| compound | symmetry | method | remark | result |
|---|---|---|---|---|
| HfTe2 | No. 164 | r²SCAN+rVV10 | - | density of states within about 0.2 eV of the Fermi level 0.151 states/eV per atom; mean Fermi velocity 3.794 10⁵ m/s |
| MoZr2N3 | No. 71 | DFT-PBEsol | - | density of states within about 0.2 eV of the Fermi level 0.425 states/eV per atom |
| ordered Hf0.25Zr0.75O2 | No. 21 | DFT-PBEsol | without LO-TO splitting | highest zone-center phonon 785 cm⁻¹ |
| ordered Ta0.5Nb0.5Mo | No. 10 | DFT (LDA) | - | density of states within about 0.2 eV of the Fermi level 0.615 states/eV per atom; mean Fermi velocity 6.447 10⁵ m/s |